First-principles data

crystal; case; method; remark; result
amorphous Ga-Zn oxide (Ga:Zn = 1:2); "Zn atom (bonded to 4 O; 3.97 Å from the defect) (the lower in coupling of 2 such) at an O vacancy holding one H (charge -1; as H on metal; the missing O was bonded to 2 Ga and 1 Zn; nearest metals Ga at 1.6 Å, Ga at 1.7 Å, Zn at 2.1 Å, Zn at 2.6 Å and Zn at 3.5 Å)"; HSE06 on r²SCAN geometries; "such values missed their lab check; a learned potential made the glass; metals trap two of the electrons, and in HSE06 such forms are almost never as stable as charge +1"; nuclear quadrupole coupling constant C_Q of ⁶⁷Zn 24.0 MHz
amorphous mixed oxide of indium, gallium and zinc in the atomic proportions 2:1:1; "Zn atom (bonded to 4 O and 1 H; to 5 O without the defect; 2.16 Å from the defect) at an O vacancy holding one H (charge +1; as H on metal; the missing O was bonded to 2 In, 1 Ga and 1 Zn; nearest metals In at 2.1 Å, Zn at 2.2 Å, In at 2.2 Å, Ga at 2.5 Å and Zn at 3.0 Å)"; LAK on r²SCAN geometries; "such values missed their lab check; a learned potential made the glass"; nuclear quadrupole coupling constant C_Q of ⁶⁷Zn 24.4 MHz
a-InGaZnO4 at a low density of 5.53 g/cm³; "Zn atom (with a share of the trapped electrons; neighbours O at 1.93 and 1.97 Å; nearest metal Ga at 2.34 Å; 1.66 Å from the defect) at an O vacancy (charge 0; the missing O was bonded to 2 Ga and 3 Zn; nearest metals Zn at 1.7 Å, Ga at 1.7 Å, Ga at 2.3 Å, Zn at 2.4 Å and Zn at 2.5 Å)"; r2SCAN; "such values missed their lab check; a learned potential made the glass"; "nuclear quadrupole coupling constant C_Q of ⁶⁷Zn 47.6 MHz; asymmetry parameter η of the electric field gradient tensor 0.65"
amorphous Ga-Zn oxide (Ga:Zn = 1:1); Zn atom (bonded to 4 O at 1.92 to 2.10 Å), defect-free, quenched sample 2; HSE06 on r²SCAN geometries; "such values missed their lab check; a learned potential made the glass"; nuclear quadrupole coupling constant C_Q of ⁶⁷Zn 19.6 MHz
amorphous mixed oxide of indium, gallium and zinc in the atomic proportions 5:1:6; Zn atom (bonded to 4 O at 1.94 to 2.07 Å), quenched, defect-free, sample ID 2; HSE06 on r²SCAN geometries; "such values missed their lab check; a learned potential made the glass"; nuclear quadrupole coupling constant C_Q of ⁶⁷Zn 34.1 MHz
amorphous In-Ga-Zn oxide (In:Ga:Zn = 4:2:3); Zn atom (bonded to 4 O at 1.93 to 2.00 Å) (the higher in coupling of 2 such), defect-free, quenched sample 3; r2SCAN; "such values missed their lab check; a learned potential made the glass"; "nuclear quadrupole coupling constant C_Q of ⁶⁷Zn 12.9 MHz; asymmetry parameter η of the electric field gradient tensor 0.63"
amorphous mixed oxide of indium, gallium and zinc in the atomic proportions 1:1:2; "Zn atom (bonded to 4 O; 3.69 Å from the defect) at an O vacancy (charge 0; the missing O was bonded to 3 In and 1 Zn; nearest metals In at 1.8 Å, Zn at 1.8 Å, In at 2.2 Å, In at 2.9 Å and Zn at 3.7 Å)"; r2SCAN; "such values missed their lab check; a learned potential made the glass"; "nuclear quadrupole coupling constant C_Q of ⁶⁷Zn -36.3 MHz; asymmetry parameter η of the electric field gradient tensor 0.56"
amorphous In-Ga-Zn oxide (In:Ga:Zn = 5:1:3); "Zn atom (neighbours O at 1.94, 2.02 and 2.03 Å; H at 1.65 Å; nearest metal Zn at 2.87 Å; 1.65 Å from the defect) at interstitial H (charge -1; as H on metal; nearest metals Zn at 1.7 Å, In at 1.8 Å, Zn at 2.6 Å, Zn at 3.1 Å and Ga at 3.2 Å)"; HSE06 on r²SCAN geometries; "such values missed their lab check; a learned potential made the glass; usually not the lowest form at this charge"; "nuclear quadrupole coupling constant C_Q of ⁶⁷Zn 24.1 MHz; asymmetry parameter η of the electric field gradient tensor 0.23"
amorphous mixed oxide of indium, gallium and zinc in the atomic proportions 1:1:4; "Zn atom (bonded to 4 O; to 5 O without the defect; 2.35 Å from the defect) at an O vacancy holding one H (charge -1; as H on metal; the missing O was bonded to 1 In, 1 Ga and 1 Zn; nearest metals Ga at 2.0 Å, In at 2.1 Å, Zn at 2.4 Å, In at 3.2 Å and Zn at 3.5 Å)"; HSE06 on r²SCAN geometries; "such values missed their lab check; a learned potential made the glass; it may ionize in a larger cell; metals trap two of the electrons, and in HSE06 such forms are almost never as stable as charge +1; the sign means little, as η is near 1"; nuclear quadrupole coupling constant C_Q of ⁶⁷Zn -16.7 MHz
amorphous In-Ga-Zn oxide (In:Ga:Zn = 1:3:6); "Zn atom (neighbours O at 1.89, 1.90 and 1.98 Å; nearest metal Ga at 2.71 Å; 2.4 Å from the defect) at an O vacancy (charge +2; the missing O was bonded to 1 Ga and 3 Zn; nearest metals Zn at 1.9 Å, Zn at 2.4 Å, Ga at 2.8 Å, Zn at 3.0 Å and Zn at 3.1 Å)"; HSE06 on r²SCAN geometries; "such values missed their lab check; a learned potential made the glass"; "nuclear quadrupole coupling constant C_Q of ⁶⁷Zn 48.2 MHz; asymmetry parameter η of the electric field gradient tensor 0.49"
amorphous Ga-Zn oxide (Ga:Zn = 1:5); Zn atom (bonded to 4 O at 1.91 to 2.05 Å) (the lower in coupling of 2 such), defect-free, quenched sample 2; HSE06 on r²SCAN geometries; "such values missed their lab check; a learned potential made the glass"; nuclear quadrupole coupling constant C_Q of ⁶⁷Zn -19.3 MHz
amorphous indium-zinc oxide (1:3 In:Zn); "Zn atom (bonded to 4 O; 2.88 Å from the defect) at interstitial H (charge -1; as H on metal; nearest metals Zn at 1.7 Å, Zn at 1.7 Å, Zn at 2.9 Å, In at 2.9 Å and Zn at 3.1 Å)"; r2SCAN; "such values missed their lab check; a learned potential made the glass; usually not the lowest form at this charge"; "nuclear quadrupole coupling constant C_Q of ⁶⁷Zn -19.7 MHz; asymmetry parameter η of the electric field gradient tensor 0.67"
amorphous In-Ga-Zn oxide (In:Ga:Zn = 1:4:1); Zn atom (bonded to 5 O at 1.91 to 2.41 Å), defect-free, quenched sample 1; r2SCAN; "such values missed their lab check; a learned potential made the glass; the sign means little, as η is near 1"; "nuclear quadrupole coupling constant C_Q of ⁶⁷Zn -24.1 MHz; asymmetry parameter η of the electric field gradient tensor 0.96"
amorphous mixed oxide of indium, gallium and zinc in the atomic proportions 1:2:1; "Zn atom (bonded to 5 O; to 4 O without the defect; 3.97 Å from the defect) at an O vacancy holding one H (charge -1; as H on metal; the missing O was bonded to 3 Ga; nearest metals Ga at 1.4 Å, Zn at 2.0 Å, Ga at 2.3 Å, Zn at 3.0 Å and Ga at 3.2 Å)"; HSE06 on r²SCAN geometries; "such values missed their lab check; a learned potential made the glass; metals trap two of the electrons, and in HSE06 such forms are almost never as stable as charge +1; the sign means little, as η is near 1"; nuclear quadrupole coupling constant C_Q of ⁶⁷Zn -33.1 MHz
amorphous gallium-zinc oxide (5:1 Ga:Zn); "Zn atom (bonded to 4 O; 3.28 Å from the defect) at interstitial H (charge -1; as H on metal; nearest metals Ga at 1.5 Å, Ga at 2.0 Å, Ga at 3.2 Å, Zn at 3.3 Å and Ga at 3.6 Å)"; LAK on r²SCAN geometries; "such values missed their lab check; a learned potential made the glass; usually not the lowest form at this charge; includes a lasting rearrangement of the glass"; nuclear quadrupole coupling constant C_Q of ⁶⁷Zn -13.9 MHz
amorphous In-Zn oxide (In:Zn = 2:1); "Zn atom (bonded to 4 O; 2.22 Å from the defect) at an O vacancy (charge 0; the missing O was bonded to 2 In and 2 Zn; nearest metals In at 1.7 Å, Zn at 2.2 Å, In at 2.4 Å, Zn at 2.6 Å and Zn at 3.3 Å)"; r2SCAN; "such values missed their lab check; a learned potential made the glass"; "nuclear quadrupole coupling constant C_Q of ⁶⁷Zn 17.8 MHz; asymmetry parameter η of the electric field gradient tensor 0.73"
amorphous indium-zinc oxide (1:5 In:Zn); Zn atom (bonded to 4 O at 1.92 to 2.09 Å), quenched, defect-free, sample ID 2; r²SCAN with semicore states; "such values missed their lab check; a learned potential made the glass"; nuclear quadrupole coupling constant C_Q of ⁶⁷Zn 29.1 MHz
amorphous indium-zinc oxide (1:1 In:Zn); Zn atom (bonded to 4 O at 1.89 to 1.98 Å), quenched, defect-free, sample ID 2; r²SCAN with semicore states; "such values missed their lab check; a learned potential made the glass"; nuclear quadrupole coupling constant C_Q of ⁶⁷Zn -16.2 MHz
amorphous mixed oxide of indium, gallium and zinc in the atomic proportions 2:1:2; "Zn atom (bonded to 4 O and 1 H; to 4 O without the defect; 1.75 Å from the defect) at interstitial H (charge -1; as H on metal; nearest metals Zn at 1.6 Å, Zn at 1.7 Å, Ga at 2.8 Å, Zn at 3.3 Å and Ga at 3.3 Å)"; LAK on r²SCAN geometries; "such values missed their lab check; a learned potential made the glass; usually not the lowest form at this charge"; nuclear quadrupole coupling constant C_Q of ⁶⁷Zn 21.9 MHz